First-principles data

| Crystal | Space group | Theory | Remark | Result |
|---|---|---|---|---|
| NaBr(100)/SnSe(010) (Cmcm) | - | r2SCAN+rVV10 with HSE06 band edges | - | hole barrier from NaBr into SnSe -2.72 eV; electron barrier from SnSe into NaBr 2.12 eV |
| Ca gate on amorphous HfO2 | - | r2SCAN with HSE06 band edges | a learned potential made the glass; doubtful | p-type SBH 4.65 eV |
| In0.8125Ga0.1875As/Al0.625Ga0.375As0.5625Sb0.4375 on In0.375Ga0.625As(001) | - | HSE06+SOC | - | electron barrier from In0.8125Ga0.1875As into Al0.625Ga0.375As0.5625Sb0.4375 1.07 eV; hole barrier from In0.8125Ga0.1875As into Al0.625Ga0.375As0.5625Sb0.4375 -0.00625 eV; computed band gap E_g of In0.8125Ga0.1875As 0.438 eV; computed band gap E_g of Al0.625Ga0.375As0.5625Sb0.4375 1.51 eV |
| BeCo3Re2Ti4 | P4/mmm, no. 123 | r²SCAN | - | max. atomic moment 1.19 μB; μ_0M 0.00 T; spin polarization ratio at the Fermi energy (absolute value) 0.00 %; energy of the lowest non-ferromagnetic order relative to the ferromagnetic state -48 meV per magnetic atom |
| AlPt gate on amorphous Al2O3 | - | r²SCAN | a learned potential made the glass | vacuum work function of the separated metal slab 4.43 eV; unrelaxed work of separation 1.78 J/m² |
| BaMg2As2(0001) with a BaF2(111) overlayer, coincidence cell 2 | - | r2SCAN+rVV10 | - | work of separation (WoS) 0.684 J/m²; shortest distance across the interface 1.88 angstrom; interfacial dipole -1.11 eV |
| Al2Nb4ZrC3 | R-3m, no. 166 | r²SCAN | - | mass density 6.42 g/cm³; energy above the convex hull of competing phases 10 meV/atom; cohesive energy of the solid 6.82 eV per atom; DOS(E_F) 0.32 per eV per atom |
| PbZrO3(001)/BeTe(110) | - | r2SCAN+rVV10 with HSE06 band edges | - | hole barrier from PbZrO3 into BeTe -1.41 eV; electron barrier from BeTe into PbZrO3 -0.265 eV |
| ZnSe(110) with an Al(110) overlayer | - | r2SCAN+rVV10 | - | shortest distance across the interface 2.50 angstrom; interfacial dipole -0.469 eV |
| LiPb(10-11) on top of NaCl(100) | - | r2SCAN+rVV10 with HSE06 band edges | this method failed a lab check: a barrier's change between two metals on one substrate | n-type SBH 0.876 eV; p-type SBH 5.81 eV |
| BaO(100)/ZnCN2(110) | - | r2SCAN+rVV10 with HSE06 band edges | - | hole barrier from BaO into ZnCN2 2.32 eV; electron barrier from ZnCN2 into BaO 0.625 eV |
| Ga3Nb6N2 | P6_3/mcm, no. 193 | r²SCAN | - | shear modulus μ 66 GPa; Young's modulus E 177 GPa |
| WB2(10-12) on top of SrS(100) | - | r2SCAN+rVV10 with HSE06 band edges | this method failed a lab check: a barrier's change between two metals on one substrate | n-type SBH 1.61 eV; p-type SBH 1.80 eV |
| La2Hf2O7(110)/GaP(110) | - | r2SCAN+rVV10 with HSE06 band edges | - | hole barrier from La2Hf2O7 into GaP -2.66 eV; electron barrier from GaP into La2Hf2O7 1.04 eV |
| Sr in Cu at 500 K | - | r²SCAN | - | Gibbs free energy of grain boundary segregation -1.96 eV; E_seg,min -2.33 eV; excess volume per solute atom 20.6 Å3 |
| CaB2F8 | I4_1/acd, no. 142 | r²SCAN | - | mass density 2.33 g/cm³; energy above the convex hull of competing phases 13 meV/atom; cohesive energy of the solid 5.40 eV per atom |
| Cd(0001) contact to Sb2Te3 monolayer | - | r2SCAN+rVV10 | - | unrelaxed work of separation W_sep 0.489 J/m²; interlayer spacing at the contact 3.19 angstrom; work function Φ of the contact 3.89 eV; vacuum level shift on adding the 2D layer 0.270 eV |
| ZnF2(100) with a TiN(100) overlayer | - | r2SCAN+rVV10 | - | shortest distance across the interface 2.03 angstrom; interfacial dipole -1.54 eV |
| ordered Mg1.4Zn1.6InNS3 | Pmc2_1, no. 26 | r²SCAN | - | magnetic moment 0.0 μ_B/atom |
| PbYTaO6 | P2/c | r²SCAN | - | heat of formation -2.7 eV per atom |
| In0.5Al0.375Ga0.125As/GaAs0.5Sb0.5 on InP(001) | - | HSE06+SOC | - | electron barrier from In0.5Al0.375Ga0.125As into GaAs0.5Sb0.5 0.116 eV; hole barrier from In0.5Al0.375Ga0.125As into GaAs0.5Sb0.5 -0.569 eV; computed band gap E_g of In0.5Al0.375Ga0.125As 1.19 eV; computed band gap E_g of GaAs0.5Sb0.5 0.741 eV |
| monolayer ZrS2 on Pd(111) | - | r2SCAN+rVV10 with HSE06 band edges | this method failed a lab check: a barrier's change between two contacts, against spectra | n-type SBH 0.598 eV; p-type SBH 1.39 eV |
| LaBr3(11-20) with a CaTe(100) overlayer | - | r2SCAN+rVV10 | - | work of separation (WoS) 0.302 J/m²; shortest distance across the interface 2.75 angstrom; interfacial dipole -0.527 eV |
| Fm-3m RbF(100) on P21/m Bi2In4S9(100) | - | r2SCAN+rVV10 with HSE06 band edges | - | hole barrier from RbF into Bi2In4S9 -2.93 eV; electron barrier from Bi2In4S9 into RbF 2.51 eV |